Formula  Case  Method  Remark  Ionization potential (IP) [eV]
ScGeBiTe4  sheet, +1% biaxial strain in its plane  HSEsol  doubtful  6.27